DFT results

rearranged form of fluorinated wurtzite ZnO(10-10), with F, recoil ejection of O from the surface, PKA: O with 4 O–Zn bonds to the surface, depth from topmost atom: 1.75 Å, E_PKA = 7.915 eV, direction: outward normal, cell: 1.34 nm², temperature: 0 K, one trajectory by r²SCAN molecular dynamics => local magnetic moment in the atomic spheres of the O at 73.95 fs 1.56 μ_B, local magnetic moment in the atomic spheres of the O at 94.95 fs 1.57 μ_B